At the RPBE//rev-vdW-DF2 level, the reaction HCOOH* → CHOH* + O* on Mo(110) precovered with 2.3 (Cp) per nm² (1.75 nm² cell) (remark: not checked against measurements) shows a reaction energy for separately adsorbed reactants and products of -1.12 eV. According to rev-vdW-DF2, the loss of one F atom from adsorbed CF3C(O)CHC(CF)O to the Ru(0001) surface, leaving CC(O)CHC(CF3)O* and F* (remark: not checked against measurements) has a reaction energy for separately adsorbed reactants and products of -0.72 eV.